DFT results

Pca2₁ Hf0.5Zr0.5O2 with 6.25% Li on cation sites, compensated by vacancies on 4.69% of O sites, cell and ions relaxed to zero stress, single Hf15Zr15Li2O61 SQS cell
functional: r²SCAN+rVV10
remark: the polar phase is strongly distorted
effective coordination number of O: 3.3
mean bond length of O: 2.125 Å

antipolar Pbca phase of ZrO2 with La and V substituted on 6.25% and 6.25% of the cation sites, respectively, cell and ions relaxed to zero stress, single Zr28La2V2O64 SQS cell
functional: r²SCAN+rVV10
effective coordination number of O: 3.2
mean bond length of O: 2.122 Å

tetragonal (P42/nmc) Hf0.75Zr0.25O2 with Si on 3.12% of the cation sites, stress-free, one quasi-random Hf23Zr8SiO64 cell
functional: r²SCAN+rVV10
remark: the tetragonal cell is distorted, and is tetragonal only on average; the atoms moved further after the cell was relaxed, which leaves some stress
effective coordination number of O: 3.2
mean bond length of O: 2.100 Å

layered hexagonal Zn0.67Mg0.33O with Si donors on 2.08% of the cation sublattice and compensating metal-site vacancies on 2.08% of it, flat layers imposed, cell and ions relaxed to zero stress, single Zn30Mg16SiO48 SQS cell
functional: r²SCAN+rVV10
effective coordination number of O: 4.4
mean bond length of O: 2.011 Å

monoclinic (P21/c) Hf0.5Zr0.5O2 with Ti on 12.5% of the cation sites, clamped to the polar phase's (001) plane at -2% biaxial strain, in its own lowest orientation, one quasi-random Hf14Zr14Ti4O64 cell
functional: r²SCAN+rVV10
effective coordination number of O: 3.4
mean bond length of O: 2.097 Å

polar Pca2₁ phase of HfO2 with 6.25 cat.% Al and 6.25 cat.% Ta, epitaxial constraint: polar phase (001), biaxial strain -2%, orientation of lowest energy for this phase, 1 SQS, Hf28Al2Ta2O64
functional: r²SCAN+rVV10
effective coordination number of O: 3.3
mean bond length of O: 2.106 Å

polar Pca2₁ phase of ZrO2 with 6.25 cat.% La and 6.25 cat.% Ta, epitaxial constraint: polar phase (001), biaxial strain +2%, orientation of lowest energy for this phase, 1 SQS, Zr28La2Ta2O64
functional: r²SCAN+rVV10
effective coordination number of O: 3.2
mean bond length of O: 2.148 Å

tetragonal (P42/nmc) ZrO2 with Sr on 6.25% of the cation sites and Ta on 12.5% of the cation sites, stress-free, one quasi-random Zr26Ta4Sr2O64 cell
functional: r²SCAN+rVV10
remark: the tetragonal cell is distorted, and is tetragonal only on average
effective coordination number of O: 3.0
mean bond length of O: 2.115 Å

antipolar Pbca phase of HfO2 with Al and V substituted on 3.12% and 3.12% of the cation sites, respectively, cell and ions relaxed to zero stress, single Hf30AlVO64 SQS cell
functional: r²SCAN+rVV10
effective coordination number of O: 3.4
mean bond length of O: 2.112 Å

antipolar orthorhombic Pbca Hf0.5Zr0.5O2 with an aluminum cation fraction of 12.5% and a compensating oxygen-vacancy concentration of 3.12% of O sites, epitaxial constraint: polar phase (001), biaxial strain -2%, orientation of lowest energy for this phase, 1 SQS, Hf14Zr14Al4O62
functional: r²SCAN+rVV10
effective coordination number of O: 3.3
mean bond length of O: 2.097 Å

Sr/Nb co-doped tetragonal HfO2 (P42/nmc) with 6.25% Sr and 12.5% Nb on the cation sites, cell and ions relaxed to zero stress, single Hf26Nb4Sr2O64 SQS cell
functional: r²SCAN+rVV10
remark: the tetragonal cell is distorted, and is tetragonal only on average
effective coordination number of O: 3.0
mean bond length of O: 2.102 Å

hexagonal AlN (layered, basal planes fixed flat) with site occupancies of 4.17% Zn (cation) and 4.17% O (anion), cell and ions relaxed to zero stress, single Al46Zn2N46O2 SQS cell
functional: r²SCAN+rVV10
effective coordination number of O: 4.0
mean bond length of O: 1.960 Å

Al,H-codoped monoclinic Hf0.5Zr0.5O2 (P21/c) with Al on 6.25% of cation sites and H on 3.12% of anion sites, cell and ions relaxed to zero stress, single Hf15Zr15Al2O62H2 SQS cell
functional: r²SCAN+rVV10
effective coordination number of O: 3.4
mean bond length of O: 2.116 Å
effective coordination number of H: 2.2
mean bond length of H: 2.046 Å

antipolar Pbca phase of ZrO2 with Mg and Ta substituted on 6.25% and 12.5% of the cation sites, respectively, cell and ions relaxed to zero stress, single Zr26Ta4Mg2O64 SQS cell
functional: r²SCAN+rVV10
effective coordination number of O: 3.4
mean bond length of O: 2.128 Å

antipolar orthorhombic Pbca Hf0.5Zr0.5O2 with a terbium cation fraction of 18.8% and a compensating oxygen-vacancy concentration of 4.69% of O sites, cell and ions relaxed to zero stress, single Hf13Zr13Tb6O61 SQS cell
functional: r²SCAN+rVV10
remark: the antipolar phase is strongly distorted; a more distorted form of the stress-free antipolar phase is lower
effective coordination number of O: 3.4
mean bond length of O: 2.159 Å

Sc/V co-doped tetragonal HfO2 (P42/nmc) with 3.12% Sc and 3.12% V on the cation sites, cell and ions relaxed to zero stress, single Hf30ScVO64 SQS cell
functional: r²SCAN+rVV10
effective coordination number of O: 3.2
mean bond length of O: 2.106 Å

polar Pca2₁ phase of HfO2 with 6.25 cat.% Sr and 12.5 cat.% Ta, cell and ions relaxed to zero stress, single Hf26Ta4Sr2O64 SQS cell
functional: r²SCAN+rVV10
effective coordination number of O: 3.2
mean bond length of O: 2.120 Å